Calculated properties

Task: estimate the r2SCAN+rVV10 result for vacancy-compensated Y-doped Pca2₁ Hf0.5Zr0.5O2, Y on 6.25% of cation sites and vacancies on 1.56% of O sites ((111) layer under equibiaxial strain of -2%, one Hf15Zr15Y2O63 special quasi-random cell, domain-wall-free switching through Pbcm with oxygen displaced across the cation layers) (remark: this method missed its lab check; real films switch at far lower fields).
Answer: intrinsic switching field from the maximum slope of the energy path, forward 15.6 MV/cm and backward-switching intrinsic Ec, from the steepest gradient of the energy–polarization path 14.5 MV/cm

Q: What does HISS give for an O vacancy near the Al2O3/cation-terminated In0.5Ga0.5As(001) interface (0.8 Å into the amorphous Al2O3 from interface 2, the lower cation-terminated (001) face of In0.5Ga0.5As against Al2O3, at a site bonded to 1 Al + 1 Ga + 1 In, Fermi level at the VBM of In0.5Ga0.5As, against O2 molecules) (remark: one site in one model; includes a wider rearrangement of the stack; a lower structure may be missing; not checked against measurements)?
A: The formation energy (q = +2) is 4.04 eV.